{"formula": "tantalum trialuminide (Al3Ta)", "sg": "I4/mmm, #139", "case": "0.2 at.% excess Ta, D022 structure", "xc": "RPBE + dilute-defect thermodynamics", "remark": "the same calculation in r2SCAN missed its lab check on diffusion in compounds; a lower path may exist", "in-plane (⟂ c) effective diffusion activation energy at 300 °C, Ta vacancy mechanism, including formation and migration terms [eV]": 5.99, "Q2V,eff (⟂ c, 300 °C), E_f,2V + Em,2V [eV]": 5.28}